HSE06 predicts that Pd(O2)Cl2 (P-1) has a calculated least direct gap of 2.89 eV.
r²SCAN + SOC predicts that Cs2Tl2CaCl6 (C2/m) has a valence spin splitting of 0.00 meV, a valence spin splitting coefficient α of 0.00 eV Å, a conduction spin splitting of 0.00 meV and a conduction spin splitting coefficient α of 0.00 eV Å.